Simulation summary

At the PET-OMAD-S (machine-learned potential) level, an indium dopant on an antimony site (In_Sb) in cubic PtSbSe (space group P213) (substituted fraction x = 1/16) shows an energy of substitution of -0.64 eV.
According to r²SCAN+D3(BJ), In4SeS3 (space group P1) has a ΔEf of -0.72 eV atom⁻¹.
According to PET-MAD-S 1.6 (machine-learned potential), monoclinic Hf4NbC2N3 (space group Cm) has a Voigt–Reuss–Hill shear modulus of 144.2 GPa, a modulus of elasticity (Hill average) of 353.1 GPa, an isotropic Poisson ratio (VRH) of 0.225, a longitudinal sound velocity vl (polycrystalline) of 5.752 km/s, a S-wave velocity of the polycrystalline material of 3.427 km/s and a ΘD (elastic) of 496.0 K.
At the DFT (r2SCAN) level, the (11-20) surface of Li2PbF6 (space group P-31m) (10.1 Å film) shows an ionisation energy of 8.12 eV.